According to a mean-field microkinetic model on RPBE//rev-vdW-DF2 (worse than guessing on published processes), plasma-free ALD of iridium on (111)-oriented iridium using ethylcyclopentadienyl iridium dicarbonyl and then N2H4 (doses: 10 Pa for 2 s then 100 Pa for 10 s, with 5 s purges) (remark: this model missed its lab check; the precursor already loosens a ligand as it lands; the model has no sink for the precursor's carbon, so any that stays limits growth; no growth of Ir, with solid C favoured; that may be false, as this functional puts deposition too far uphill) has a net Ir growth per cycle (200 °C) of 0.00 atoms/nm² and a net Ir growth per cycle (300 °C) of 0.12 atoms/nm².